Compound & Symmetry & Theory & Result \\
\hline
LiAlS2 & Pna21 & r²SCAN & compression modulus 48 GPa \\
Pm2Ac2AsS2F2 & R-3m & r2SCAN+rVV10 & formation energy from the elements -2.74 eV per atom \\
CaGeOsO5 & C2/c & a test of r2SCAN's magnetic order (no splitting calculated) & mean AM spin splitting at the HSE06 level 0.000 eV \\
Sr3Ir(CN)3 & P63/m & HSE06 & calculated band gap 1.59 eV \\